Computed values

When a Zn atom (neighbours O at 1.86, 1.96, 1.97 and 2.11 Å; nearest metal Zn at 2.68 Å; 3.55 Å from the defect) at interstitial H (charge +1; as a hydroxyl; nearest metals Ga at 2.3 Å, In at 2.6 Å, Ga at 2.8 Å, Ga at 2.8 Å and Ga at 2.9 Å) in In-Ga-Zn oxide (amorphous, 1:2:1 metal atomic ratio) is calculated with r2SCAN (remark: such values missed their lab check; a learned potential made the glass), the quadrupole coupling C_Q of ⁶⁷Zn is -28.7 MHz and the field-gradient asymmetry η is 0.69.

When a carbon–carbon defect pair (C_i–C_Si) in 4H-SiC (4H polytype, charge -1, spin 1/2, on the quasi-cubic site of Si, about Cs symmetry, nucleus: C with 1 C at 1.58 Å and 3 Si at 1.84 to 1.94 Å, 2.4 Å from the atom with the most spin, mean of 2 alike) is calculated with r²SCAN on HSE06 geometries (remark: in a test radical the isotropic part was over 25% off the all-electron value), the isotropic ¹³C hyperfine coupling a is 48.5 MHz and the axial ¹³C hyperfine coupling b (A∥ = a + 2b) is 4.08 MHz.

When germanium diffusion via vacancies in RhAl in Pm-3m (on Rh's site, paired with a vacancy of Rh) is calculated with r2SCAN (remark: not checked against measurements; an upper bound; activation energies built on it missed their lab check), the migration barrier (in all three dimensions) is 3.43 eV and the top of the highest hop in which the guest moves (above the lowest guest-vacancy pair) is 1.02 eV.

When the reaction Si-Si + NH3 → Si-NH2 + H-Si of one molecule with one Si-Si bond in SiOₓ glass (x = 1.75, simulated as Si40O70) (at one 2.37 Å bond picked for a low transition state, with the attacked Si bonded to 2 O and 2 Si, and the leaving Si to 3 O and 1 Si at angles of 103°, 112° and 117° to the bond) is calculated with PBE0-D3(BJ) on r²SCAN+rVV10 geometries (remark: barely checked against measurements; the glass is a bond-switching model; other bonds change too; probably about 0.2 eV too low, to judge by coupled cluster on molecules), the transition-state energy (relative to the free gas and the empty glass) is 2.19 eV and the activation barrier (from the molecule's lowest state beside the bond) is 2.64 eV.

We ran HSE06 on an interstitial molybdenum atom (Mo_i) in orthorhombic Sb2Se3 in Pnma (with the pure elements as reservoirs) (remark: a lower state may be missing; a hybrid suits this metal reservoir poorly; not checked against measurements) and found that its formation energy with Fermi level in mid gap is 0.60 eV, its most stable charge with Fermi level in mid gap is 3 e, its formation energy with Fermi level at valence band top (charge +5) is -1.99 eV, its formation energy with Fermi level at valence band top (charge +3) is -1.56 eV, its formation energy with Fermi level at valence band top (charge -2) is 3.75 eV and its formation energy with Fermi level at valence band top (charge -3) is 5.01 eV.

When a Zn atom (bonded to 2 O at 1.95 to 1.97 Å and 1 Ga at 2.40 Å; 1.6 Å from the defect's centre; 0.6 Å into the amorphous InGaZn4O7 from the interface) at an O vacancy (charge 0; 2.0 Å into the amorphous InGaZn4O7 from the interface) in a stack of amorphous HfO2 on amorphous InGaZn4O7 is calculated with r²SCAN ΔSCF on HSE06 geometries (remark: atoms' shifts narrowly missed their lab check; one small model of the interface; includes a wider rearrangement of the stack; atoms move off their sites), the core-level Zn 2p binding-energy shift (relative to the mean line inside the amorphous InGaZn4O7 without the defect) is 0.17 eV.

When Pd at the Σ27 (115) symmetric tilt grain boundary (tilt axis [1-10]) in fcc Cu (substituting for Cu 2.0 Å from the boundary plane, one solute atom per 1.00 nm²) is calculated with r2SCAN (remark: this method missed its lab check), the segregation energy from a substitutional site in bulk Cu (negative if bound) is -0.07 eV.

We ran HSE06-D3(BJ)//r²SCAN+rVV10 on the etch step (*Ge)(*Si)(*SiF)GeF + H(g) → (*Si)(*SiF)GeHF + *Ge• (H• breaking the Ge-Ge back bond) on Si0.5Ge0.5(100)-(2×1), with one F on each dimer atom (at a site with one Ge that starts bonded to F at 1.75, Si at 2.40, Si at 2.47 and Ge at 2.43 Å, whose 2.43 Å bond breaks, 1.22 nm² cell) (remark: not checked against measurements; one random arrangement of the alloy) and found that its reaction energy (from the separated reactants to the product) is -0.97 eV and its reaction energy (from the separated reactants to the product, at the best site found) is -1.05 eV.

We ran r2SCAN on polar orthorhombic (Pca21) HfO2 with Ba on 6.25% of the cation sites and compensating vacancies on 3.12% of the O sites ((111) film at 0% biaxial strain, one quasi-random Hf30Ba2O62 cell, single domain, axis 1 the long one and 3 along the polarization as counted from fluorite) (remark: not checked against measurements) and found that its piezoelectric constant e33 is -1.37 C/m², its piezoelectric constant e31 is -1.88 C/m², its piezoelectric constant e32 is -1.84 C/m², its piezoelectric constant e15 is -0.44 C/m² and its piezoelectric constant e24 is 0.41 C/m².

We ran r²SCAN+rVV10//rev-vdW-DF2 on NH2 adsorbed on the Si/Ti-terminated Ti5Si3(0001) surface (remark: the same calculation in rev-vdW-DF2 missed its lab check; run without spin, with rev-vdW-DF2's change with spin added; the program warned about an electronic state) and found that its formation energy (against NH3(g) and H2(g)) is -1.66 eV.

We ran rev-vdW-DF2 on the reaction 3 Al(C2H5)3(g) + 2 NiCp(NO)(g) → Ni2Al3(s) + 2 CH2CHCHCH2(g) + 6 C2H4(g) + 3 C2H6(g) + 2 CO(g) + 1/2 H2(g) + N2(g) (remark: this method missed its lab check, putting depositions too far uphill) and found that its electronic reaction energy is -1.73 eV, its reaction free energy with each gas at 1 bar (200 °C) is -8.51 eV, its reaction free energy with each gas at 1 bar (300 °C) is -9.80 eV and its reaction free energy with each gas at 1 bar (400 °C) is -11.06 eV.

We ran BEEF-vdW on rev-vdW-DF2 geometries on an ordered monolayer of the thiol C6H5F9S (R-SH → RS* + H*, R = 1H,1H,2H,2H-perfluorohexyl, H* on a surface anion) on bare (10-10)-oriented GaN surface (remark: not checked against measurements; a small difference, which magnifies errors) and found that its reaction energy per added molecule (on going from 2.03 to 2.43 per nm², negative if favourable) is -2.6 eV and its reaction energy per added molecule (on going from 2.43 to 3.04 per nm², negative if favourable) is -3.6 eV.

We ran PBEsol with a finer k-mesh on r²SCAN+rVV10 geometries on a tetragonal P4mm PbTiO3(001) ferroelectric capacitor with Pt(001) electrodes under short-circuit boundary conditions (17 cation planes thick, ending in PbO, fcc Pt strained to fit the film, abrupt single-domain model, with Ba in place of all the outermost cations at its top interface, at the bottom electrode) (remark: the same calculation in r2SCAN+rVV10 missed its lab check; carriers spilled into the film in r2SCAN+rVV10, so barriers and fields reflect a pinned band edge, not the interface; includes any change in the interface's bonding) and found that its change in the electron barrier on polarization switching (pointing away from the electrode minus toward it) is 0.22 eV.

We ran HSE06 on r²SCAN geometries on a Ga atom (bonded to 4 O; 3.86 Å from the defect) at an O vacancy holding one H (charge +1; as H on metal; the missing O was bonded to 2 Ga and 2 Zn; nearest metals Ga at 1.8 Å, Ga at 2.1 Å, Zn at 2.4 Å, Zn at 2.4 Å and Zn at 3.5 Å) in a-Ga-Zn-O (cation ratio Ga:Zn = 1:1) (remark: such values missed their lab check; a learned potential made the glass) and found that its quadrupole coupling C_Q of ⁷¹Ga is -24.9 MHz.

When the etch step (*Si)2SiBr2 + Cl(g) → (*Si)SiBr2Cl + *Si• (Cl• breaking the Si-Si back bond; once the site has reacted with 1 Br2) on Si(100)-(2×1) passivated with one Br per dimer atom (two per dimer) (1.18 nm² cell) is calculated with r²SCAN+rVV10 (remark: not checked against measurements; includes the strain of a crowded layer; one ligand starts as a bridge to another atom; other bonds change too; without the halogen atom's spin-orbit coupling), the reaction energy (from the separated reactants to the product) is -2.16 eV.

We ran r2SCAN on IrAl3 in P6_3/mmc (Na3As-type structure, in tension along [10-10], other stresses relaxed) and found that its true tensile stress (at 13.1% tensile strain) is 12.3 GPa, its true tensile stress (at 13.4% tensile strain) is 9.74 GPa, its true tensile stress (at 13.8% tensile strain) is 8.85 GPa and its true tensile stress (at 15% tensile strain) is 3.44 GPa.

We ran r2SCAN on a Si dangling bond (backed by three Si, a model of the Pb1 centre) near the interface of SiO2 layer on Si(001) (model no. 2) (1.1 Å into the Si from interface 2, total charge 0, reaction: Si• + H2O → Si-OH + H) (remark: one path at one site in one model; the released atom ends up bonded, not free; not checked against measurements) and found that its forward barrier is 0.83 eV, its reverse barrier is 0.72 eV and its reaction energy (final less initial state) is 0.11 eV.

When a Cl atom (bonded to Ta) of intact adsorbed TaCl5 on bare RuAl(110) (coverage 1.00 per nm²) is calculated with PBEsol ΔSCF on r²SCAN+rVV10 geometries (remark: not checked against measurements; at best metastable, as a reacted form is lower; a charge-transfer final state, so the main line may lie higher), the core-level Cl 2p3/2 binding-energy shift (relative to Cl bonded to Ta in gaseous TaCl5, a mean over 5 such atoms, after adding the adsorbate-free surface's work function) is -3.42 eV.

When polar o-Hf0.5Zr0.5O2 co-doped with cation-site La (12.5%) and anion-site F (6.25%) (stress-free, one quasi-random Hf14Zr14La4O60F4 cell, single domain, axis 1 the long one and 3 along the polarization as counted from fluorite) is calculated with r²SCAN+rVV10 (remark: not checked against measurements), the elastic constant C11 is 317 GPa, the elastic constant C22 is 353 GPa, the elastic constant C33 is 362 GPa, the elastic constant C23 is 136 GPa, the elastic constant C13 is 113 GPa and the elastic constant C12 is 131 GPa.

When the reaction O-GaEt2* + OH → O-GaEt(OH)* + Et (ligand's substitution by a radical; following O-H* + GaEt3 → O-GaEt2* + C2H6; the grafted Ga is bonded to one O and one OH of the surface) on hydroxylated β-Ga2O3(010) with 5.8 terminal and 5.8 bridging OH/nm² (1.37 nm² cell) is calculated with r²SCAN+rVV10, the length of the new Ga-O bond in the product is 1.84 Å.

When an O atom (bonded to C and Ti, and to Ti of the surface; one of 2 alike) of intact adsorbed Ti(OiPr)4 on clean C54-TiSi2(001) (coverage 0.64 per nm²) is calculated with PBEsol ΔSCF on r²SCAN+rVV10 geometries (remark: not checked against measurements; the thin slab distorts; the surface is metastable, as it has a lower form), the core-level O 1s binding-energy shift (relative to O bonded to C and Ti in gaseous Ti(OiPr)4, after adding the adsorbate-free surface's work function) is -1.14 eV.

We ran r²SCAN+rVV10 on a short-circuited TiN(111)/Hf0.5Zr0.5O2(001)/TiN(111) capacitor with a polar Pca2_1 film and Ti-terminated electrodes (8 cation planes thick, ordered alloy, rock-salt TiN strained to fit the film, abrupt single-domain model, polarization counted from cubic fluorite, polarized from bottom to top, with one added H atom between cation planes 4 and 5 from the bottom, one per 79 Å², neutral cell, planes counted from the interface that the polarization points away from) (remark: not checked against measurements; the film became distorted at an interface) and found that its mean cation Bader charge in cation plane 7 is 2.53 e and its mean cation Bader charge in cation plane 8 is 1.94 e.

We ran LAK on r²SCAN geometries on GaN (hexagonal, P63mc) with 6.25% Hf occupancy on the Ga site (2.7×10²¹ cm⁻³) (periodic array of neutral dopants, at the undoped r2SCAN lattice, no spin-orbit coupling) (remark: the same calculation in HSE06 missed its lab check) and found that its theoretical change in the band gap (undoped host with as many electrons in jellium) is -0.051 eV, its rise of the absorption edge (undoped host with as many electrons in jellium) is 2.135 eV, its optical effective mass (undoped host with as many electrons in jellium) is 0.625 m_e and its unscreened plasma energy (undoped host with as many electrons in jellium) is 2.46 eV.

We ran LAK ΔSCF on r²SCAN geometries on a Ti atom (bonded to 5 N at 2.04 to 2.13 Å and 1 O at 2.24 Å; bonded to the added O; 2.3 Å into the electrode from the electrode's outer plane that the polarization points away from) at O on N's site (3.5 Å into the electrode from the electrode's outer plane that the polarization points towards) in a stack of orthorhombic Hf0.5Zr0.5O2 capacitor with TiN(111) electrodes (remark: atoms' shifts narrowly missed their lab check; one small model of the interface; the stack's own moments are left out) and found that its core-level Ti 2p binding-energy shift (relative to the same atom without the defect) is -0.10 eV.